Formula, System, Functional, Remark, Result
amorphous HfO2 with 6.7 OH per nm², "reaction O-H* + MoCp2H2 → O-MoH2(C5H5)* + CpH (MoCp2H2 = bis(cyclopentadienyl)dihydridomolybdenum), 1.19 nm² cell", r2SCAN+rVV10, this method missed its lab check on barriers; one patch of a glass that a learned potential made, activation barrier (from the adsorbed state) 2.07 eV; transition-state energy (relative to the separated reactants) 0.72 eV
"amorphous SiO2 with 4.1 OH per nm², carrying the product of O-H* + Ru(cymene)(chd) → O-Ru(cymene)(chd·H)*", "reaction Ru(cymene)(chd·H)* + H2 → RuH(cymene)(chd·H)* + H* (with that H on an atom that held the fragment), 1.45 nm² cell", HSE06-D3(BJ)//r2SCAN+rVV10, not checked against measurements; a lower path may exist; one patch of a glass that a learned potential made; the precursor's own reaction is doubtful; the slab has a lower form, activation barrier (from the adsorbed state) 1.02 eV; transition-state energy (relative to the separated reactants) 0.87 eV
bare TiN(100) slab, "reaction [CH3O3S]* + MoCl5 → Cl* + [CH3O3S]MoCl4* at a full inhibitor layer of methanesulfonic acid (bound by MeSO3H → CH3SO3* + ½ H2; 5.6 per nm²), 1.78 nm² surface unit cell", optB88-vdW//r2SCAN+rVV10, "not checked against measurements; from a constrained structure, not a true saddle; the adsorbed precursor is ionized, so this holds only at about one per cell", activation barrier (from the adsorbed state) 4.64 eV